Calculated properties

HSE06 gives a (100) slab of Co2PtSi2 (about 13 Å thick, orientation given in the ordered crystal's axes, with iridium in place of the outermost cobalt) a work function Φ of 4.84 eV.

GAM gives the Ni8Sb(100) surface (#139) (11.3 Å slab) (remark: doubtful: it includes the strain energy of another functional's geometry) a γ_surf of 2.26 J/m2.

PBEsol predicts that O_i^{×} in CaMg3O4 (#47) (32-atom cell, μi = μi(pure element)) has an E_form of 0.70 eV.

PET-OMat-S (machine-learned potential) predicts that Ca2NiC2 (P-3m1) has a Hill shear modulus of 32.56 GPa, a polycrystalline Young's modulus (Hill) of 85.38 GPa and a Poisson's ratio (Hill) of 0.311.

rVV10 gives As substituting for Te in HfVS2Te2 (P2/m) (1 in 8) a substitution energy E_sub of 0.74 eV.

r2SCAN predicts that Al_Mn^{×} in FeMnAl2 (#123) (supercell of 32 atoms) (remark: doubtful) has a mean outward displacement of first-shell atoms from the defect site of 0.054 Å and a largest host-atom relaxation distance of 0.103 Å.

v2-sregTM predicts that the theta-CuGa2(001) surface (#123) (5.8 Å slab) (remark: doubtful) has a work function Φ of 4.53 eV.

r2SCAN gives Cu_Mn in Sc2MnGe2 (#127) (1 of 6 replaced) (remark: not the ground state) a lattice constant a of 6.700 Å, a length of lattice vector c of 4.039 Å, a ⟨dNN⟩ (dopant site, 4-fold coordination) of 2.625 Å and a relative variation of the volume per atom of -0.672 %.

HSE12s predicts that the NbCu2(110) surface (#139) (9.6 Å slab) has an average DOS within approximately ±0.2 eV of the Fermi level of 0.609 states/eV per atom.

PBEsol gives the Sc5RhIn4(110) surface (#123) (8.9 Å slab) (remark: doubtful) a net spin moment of 0.00 μB/atom.

PBEsol gives Na_Tl^{×} (next to 4 K, 2 Na and 6 Tl) in K8Na3Tl13 (#166) (supercell of 24 atoms) an average DOS within approximately ±0.4 eV of the Fermi level of 0.428 states/eV per atom.

HISS predicts that P_S (3-fold site) in a sheet of Pd3V2S8 (3.12% P doping) (remark: doubtful) has an ionization energy of 7.45 eV.

MGGAC predicts that Ca2Pd3Sb2 (#12) has an average DOS within approximately ±0.4 eV of the Fermi level of 0.377 states/eV per atom.

LDA predicts that Nb3N (#62) has an average DOS within approximately ±0.4 eV of the Fermi level of 0.548 states/eV per atom.

r2SCAN+SOC gives the HfPtPd2(001) surface (#63) (6.9 Å slab) a work function Φ of 5.03 eV.

r2SCAN+SOC predicts that the Sc3Sb2S(10-10) surface (#164) (13.6 Å slab) has a work function Φ of 3.54 eV.